Calculated properties

Crystal & Space group & System & expt. & Method & Computed band gap Eg [eV] \\
\hline
MoTiNa2O6 & R3 & - & - & GW (G0W0@PBEsol) & 3.31 \\
Nb2TaTi3C6 & P2/m & - & - & AM05 & 0.00 \\
Mg4SeTe3 & Cm & - & - & HSEsol & 2.71 \\
wurtzite magnesia(10-10) slab & P63mc & 5.7 Å thick layer & bulk MgO (rock-salt, Fm-3m): band gap 7.8 eV (approximate) & HSE03 & 4.14 \\
SnGeS2(0 1 0) slab & Cm & 5.8 Å thick layer & - & HSE06@PBE & 0.53 \\
half-Heusler RuNbSb(1 1 0) slab & F-43m & 6.6 Å thick layer & - & r2SCAN & 0.00 \\
silver(I) nitrite & Imm2 & isolated sheet, 1L & - & optB86b-vdW & 1.32 \\
fluorite-type barium dichloride & - & - & - & PBE & 5.47 \\
rock-salt YN & Fm-3m & (001) surface, 14.7 Å film & bulk YN (Fm-3m): band gap 1.5 eV & HSE06@PBE & 1.32 \\
alpha-gallia(0001) slab & R-3c & 4.5 Å thick layer & bulk Ga2O3 (α, corundum, R-3c): band gap 5.1 eV & PBE+D3(BJ) & 2.10 \\
α-ThSi2-type lanthanum disilicide & - & - & band gap 0 eV (tetragonal, a metal, no gap) & r2SCAN+SOC & 0.00 \\
Ti2ZrSc4O12 & R-3 & - & - & optB88-vdW & 2.97 \\